Calculated properties

PET-OMAD-S (machine-learned potential) run on Cd4HgSeTe4 (I-4m2) finished: atomic volume = 33.0 Å^3/atom
HSE06 hybrid DFT run on IrNbTa2 (Ama2, orthorhombic) finished: atomic volume = 16.9 Å^3/atom
DFT-LDA run on GeLi2MgTe4 (I-4, tetragonal), ε_biax = +1% in the (001) plane finished: atomic volume = 30.2 Å^3/atom
rVV10 run on CdI4V (C2/m, monoclinic) finished: atomic volume = 34.5 Å^3/atom